Simulation summary

PBEsol predicts that MnFeAl₂ [P4/mmm] has an E_form of -0.29 eV per atom.
PBEsol predicts that ScInAlN3 [P3m1] has a Hill shear modulus of 127.2 GPa, a Young's modulus E in the Hill approximation of 318.2 GPa, a stiffness matrix element C11 of 405.0 GPa, a stiffness matrix element C12 of 134.3 GPa and a stiffness matrix element C13 of 99.81 GPa.
PBEsol gives TaNb₂Ru₉ [P3̄m1] a lattice constant a of 5.446 Å, a c lattice constant of 6.674 Å, a crystal density of 12.37 g/cm^3, an average nearest-neighbor distance of 2.722 Å, a minimum first-shell coordination distance d_min of Nb of 2.722 Å and a longest Nb–X distance (X = first-shell neighbor) of 2.725 Å.
r2SCAN predicts that BaSrZr₂O₆ [P4/mmm] has a crystal density of 5.731 g/cm^3 and a lattice constant a of 4.178 Å.